Task: estimate the LAK on r²SCAN geometries result for a Ga atom (neighbours O at 1.90, 1.91, 1.95 and 2.04 Å; H at 1.58 Å; nearest metal Ga at 2.81 Å; 1.58 Å from the defect) at interstitial H (charge -1; as H on metal; nearest metals Ga at 1.6 Å, Zn at 2.0 Å, Zn at 2.4 Å, Ga at 3.1 Å and Zn at 3.1 Å) in a-InGaZnO4 obtained at a quenching rate of 3 K ps⁻¹ (remark: such values missed their lab check; a learned potential made the glass; usually not the lowest form at this charge; the sign means little, as η is near 1).
Answer: ⁷¹Ga QCC (C_Q) -27.2 MHz and quadrupolar asymmetry parameter ηQ 0.92